First-principles data

## wurtzite AlN (P63mc), complex of a Hf dopant on an Al site and a Ge dopant on an Al site, most favourable atomic arrangement for each defect charge
r²SCAN results
remark: not checked against measurements
relaxation volume ΔV_rel of the -1 charge state, Fermi energy at the valence band edge: 15.6 Å^3
relaxation volume of the defect with charge -1, electron chemical potential at the CBM: 8.8 Å^3
linear strain dependence of the formation energy under in-plane biaxial tension on (001), defect charge -1, Fermi level pinned at the valence band edge: -384 meV/%
dE_f/dε for uniaxial stress ∥ [100] (ε > 0 in tension, q = -1, E_F = E_VBM, min. over orientations): -138 meV/%
upper limit over orientations of the formation energy vs. tensile strain slope, uniaxial stress along [100], charge -1, Fermi energy at the valence band edge: -137 meV/%

## lone Nb adatom at a square-microfaceted A step on Ru(0001)
transition-state theory on RPBE with PBEsol's prefactor results
remark: the same calculation in r2SCAN+rVV10 missed its lab check on barriers
per-path rate constant for hopping along the foot of the step at 25 °C: 0.034 s⁻¹
per-path rate constant for hopping along the foot of the step at 100 °C: 23 s⁻¹
per-path rate constant for hopping along the foot of the step at 250 °C: 39000 s⁻¹
per-path rate constant for hopping along the foot of the step at 400 °C: 2.4e+06 s⁻¹

## scandium-doped HfO2 in the polar Pca2_1 phase, Sc on 6.25% of cation sites with compensating V_O on 1.56% of O sites, (111) film, +1% biaxial strain, Hf30Sc2O63 SQS cell, homogeneous polarization switching via the tetragonal phase
PBEsol results
remark: not checked against measurements; the tetragonal structure is distorted
ferroelectric switching energy barrier: 59.7 meV per formula unit
energy of the polarization-reversed state with respect to the starting state, for a fixed dopant arrangement: 6.4 meV per formula unit
spontaneous polarisation along c, taken as half the switched charge: 48.6 μC cm⁻²

## diamond cubic Si (Fd-3m), Ga on Si's site next to interstitial Ni, charge -1, atom: Ga with 4 Si at 2.39 Å and 1 Ni at 3.06 Å, part of the defect
PBEsol ΔSCF on r2SCAN geometries results
remark: such values missed their lab check, which had only other elements; one k-point can split like atoms by about 0.3 eV
Ga 2p XPS chemical shift vs. Ga on the Si site (q = -1): 0.06 eV

## bare Cu2O(111), surface O atom (bonded to H and Cu, and to Si of the adsorbate; donating an H bond to O; 1.1 Å above the adsorbate-free surface's top heavy atom) beside reacted SiHMe3 (split into C3H9Si (on O) and OH (with O from the slab, with no bond to the surface)), coverage 0.81 per nm²
r2SCAN+rVV10 results
remark: another termination may be more stable; the surface is metastable, as it has a lower form; includes a rearrangement of the slab; other products may be lower
d(O–H): 0.99 angstrom
d(O–Cu): 1.90 angstrom
O(surface)-Si(adsorbate) bond distance: 1.70 angstrom
H···acceptor distance of the hydrogen bond donated to O: 1.80 angstrom

## gaseous IrCp(vtms)(CO), name: carbonyl(cyclopentadienyl)(vinyltrimethylsilane)iridium
ωB97X-D3(BJ) results
E_ZPE: 6.847 eV

## 4H-SiC (P63mc), complex of a Mg dopant on a Si site and a F dopant on a C site, 4H polytype, charge 0, spin 1/2, on the hexagonal site of C and the quasi-cubic site of Si, about C1 symmetry, nucleus: Si with 4 C at 1.88 to 1.89 Å, 2.92 Å from the atom with the most spin
HSE06 results
remark: this charge is never the stable one
Voronoi spin population of the atom: 0.022 electrons
s-orbital spin population in the atom's PAW sphere: 0.004 electrons
spin-up minus spin-down p occupation in the atom's PAW sphere: 0.006 electrons
atomic d spin population ρ_d (PAW sphere): 0.004 electrons

## diamond-cubic Ge (Fd-3m), complex of a monovacancy and a substitutional Sb atom, at the measured lattice, charge -2, spin 1/2, about Cs symmetry, nucleus: Ge with 4 Ge at 2.46 to 2.53 Å, 2.53 Å from the atom with the most spin, mean of 2 alike
DD-PBE0 on HSE06 geometries results
remark: probably depends on the cell's size
Voronoi spin population of the atom: 0.054 electrons

## BiSbTe3 (P2/m), Sn on Sb's site, an ordered alloy, with the pure elements as reservoirs
rev-vdW-DF2 with HSE06 band edges results
remark: an unsure finite-size correction; not checked against measurements
formation energy with the Fermi level at midgap: -0.37 eV
stable charge state q at midgap E_F: -1 e

## α-Al2O3 (R-3c), complex of an Y dopant on an Al site and a Ge dopant on an Al site, net charge +1 e
r²SCAN results
average Bader charge of 3 O atoms 1.5 Å from the defect center: -1.53 e
average Bader charge of 3 O atoms 2.8 Å from the defect center: -1.60 e
average Bader charge of 2 Al atoms 2.9 Å from the defect center: 2.52 e
average Bader charge of 3 O atoms 2.9 Å from the defect center: -1.54 e
average Bader charge of 3 Al atoms 3.0 Å from the defect center: 2.52 e
average Bader charge of 2 O atoms 4.3 Å from the defect center: -1.68 e

## the sublimation 2 BiBr3(s) → Bi2Br6(g), layered structure, space group C2/m, 2 formula units per primitive cell
r2SCAN+rVV10//rev-vdW-DF2 results
remark: the same calculation in rev-vdW-DF2 missed its lab check on differences between like compounds
magnitude of the static lattice energy (vibrations neglected): 215.3 kJ/mol
heat of sublimation at 298 K: 210.6 kJ/mol

## reaction 2 Ni(iPr-amd)2(g) + 7 AlI3(g) + 13/2 H2(g) → Ni2Al3(s) + 4 Al(iPr-amd)I2(g) + 13 HI(g), iPr-amd: N,N'-diisopropylacetamidinate
optB88-vdW//rev-vdW-DF2 results
remark: this method missed its lab check, putting depositions too far uphill
electronic energy of reaction: -0.31 eV
reaction Gibbs energy at 200 °C with all gaseous species at partial pressures of 1 bar: -1.46 eV
reaction Gibbs energy at 300 °C with all gaseous species at partial pressures of 1 bar: -1.66 eV
reaction Gibbs energy at 400 °C with all gaseous species at partial pressures of 1 bar: -1.87 eV

## surface reaction CH3OH_ads → CH2OH_ads + H_ads on Rh(111) with 3.0 × 10¹⁴ cm⁻² of preadsorbed PF3, supercell area of 1.01 nm²
optB88-vdW//rev-vdW-DF2 results
remark: not checked against measurements
reaction energy at infinite separation of the adsorbed species: -0.01 eV

## transition state of the gas-phase reaction CoCp2 + Si(OH)3(Si(OH)3) → Co(Si(OH)3)Cp + Si(OH)3(cyclo[CHCHCHCHCH]), doublet path, step 1 of 2; second reactant: a molecular model of an oxygen vacancy, which is an Si-Si bond; surface modeled: silica
ωB97X-D3(BJ) results
remark: another of the model's groups binds in the highest saddle, which may lie too low
imag. freq. (abs. value): 163 cm^-1
r(Co–Si) for the extra bond linking the two reactants: 2.63 angstrom
Mayer bond order for the additional inter-reactant Co-Si bond: 0.34
r(Co–O) for the extra bond linking the two reactants: 2.20 angstrom
Mayer bond order for the additional inter-reactant Co-O bond: 0.29
Hirshfeld charge of the first reactant fragment: -0.05 e

## CoCp2 adsorbed on W(110), with half a layer of O in threefold hollows (2×1), coverage 0.88 per nm², intact
r2SCAN+rVV10 results
deformation energy of the surface: 0.03 eV
E_def(adsorbate): 0.13 eV
interaction energy (E_int) of the distorted fragments, adsorbate and surface: -1.49 eV
nonlocal vdW term of the adsorption energy: -0.57 eV

## CuAu-type In0.5Ga0.5As, complex of the H interstitial and a S dopant on an As site, chemically ordered alloy, most stable configuration at every charge state
r²SCAN results
remark: the pair may not be bound; not checked against measurements
transition level (2+/0) above E_v: 0.07 eV
pressure coefficient of ε(+2/0) − E_V: -32 meV/GPa
pressure coefficient of the energy separation from the (+2/0) level up to the CBM: 128 meV/GPa